Simulation summary

Y2Tc (space group I4/mcm), (101) surface by GGA-PBE => surface formation energy 0.98 J/m2